DFT results

Q: What does transition-state theory on optB88-vdW//r2SCAN+rVV10 give for tricarbonyl(trimethylenemethane)ruthenium adsorbed on a full inhibitor layer of butylamine (bound by BuNH2 → C4H10N* + ½ H2; 5.6 per nm²) on bare TiN(100) (1.78 nm² cell, gas at 10 Pa) (remark: not checked against measurements; its electronic state is in doubt; with estimated vibrations)?
A: The log10(equilibrium coverage) of the molecularly adsorbed species at 250 °C, as a fraction of sites and with reactions neglected is -10.6.

Q: What does hybrid DFT (HSE06) give for an adatom of Br on free-standing monolayer h-BN (remark: such sites, shapes and spins missed their lab check)?
A: The total spin magnetisation (q = -1) is 0.0 Bohr magnetons.

Task: estimate the harmonic transition-state theory on r2SCAN+rVV10//rev-vdW-DF2 result for the reaction CH2C(O)CHC(CH2)O* → CH2C(O)CHC(CH)O* + H* on Rh(111) precovered with 4.0 N per nm² (1.01 nm² cell) (remark: the same calculation in rev-vdW-DF2 missed its lab check on clean surfaces' barriers; the slab's lower magnetic state isn't used).
Answer: log10 k_f(200 °C) in s⁻¹ 0.5, log10 k_f(300 °C) in s⁻¹ 2.8, log10 k_f(400 °C) in s⁻¹ 4.5 and log10 of the backward rate constant in site⁻¹ s⁻¹ at 300 °C and unit coverages 9.5

Q: What does r2SCAN+rVV10 give for the reaction Si-O + H2O → Si-OH + H-O of one molecule with one Si-O bond in OSG (SiCOH) with one methyl group per three Si atoms (modeled as Si30C10O55H30) (attack on Si bonded to 4 O, cleaving one typical 1.6 Å bond to O that bridges 2 Si at 145°) (remark: the glass is a bond-switching model)?
A: The calculated E_LUMO − E_HOMO at Γ for the starting cell without the molecule is 6.16 eV, the calculated E_g (supercell, Γ, pre-reaction complex) is 5.68 eV, the calculated transition-state band gap at Γ is 5.85 eV and the calculated Γ-point band gap of the product supercell is 5.86 eV.